{"formula": "Mg3HgTe4", "sg": "P-43m, cubic", "case": "-1.5% uniaxial strain along [001]", "xc": "PBEsol", "remark": "without LO-TO splitting", "highest zone-center phonon frequency [cm-1]": 266}
{"formula": "Ga2Al2BP5", "sg": "R3m", "xc": "PET-OMAD-S (machine-learned potential)", "volume [Å³/atom]": 18.5}
{"formula": "ZrNb3C2P2", "sg": "P3m1", "xc": "PBEsol", "volume [Å³/atom]": 13.8}
{"formula": "Rb2CdF2I2", "sg": "I4/mmm", "case": "-0.5% biaxial strain in the (001) plane", "xc": "r²SCAN", "volume [Å³/atom]": 28.6}
{"formula": "Ti2HfNbRu4", "sg": "P4/mmm, tetragonal", "xc": "rev-vdW-DF2", "volume [Å³/atom]": 15.3}
{"formula": "Sc3GeS2", "sg": "P-3m1, trigonal", "xc": "r²SCAN", "density of states within about 0.2 eV of the Fermi level [states/eV per atom]": 0.350, "Drude plasma energy (mean over directions) [eV]": 3.666, "Drude plasma energy (in the basal plane) [eV]": 3.887, "Drude plasma energy (along c) [eV]": 3.176, "resistivity times mean free path, ρλ (mean over directions) [10⁻¹⁶ Ω m²]": 20.26, "resistivity times mean free path, ρλ (in the basal plane) [10⁻¹⁶ Ω m²]": 18.12}
{"formula": "ZrTiGeS6", "sg": "P3m1, trigonal", "xc": "GW (G0W0 from HSE06)", "calculated smallest direct gap [eV]": 1.688}
{"formula": "ZnAsSe", "sg": "P-3m1, trigonal", "xc": "r²SCAN", "formation energy [eV/atom]": -0.38}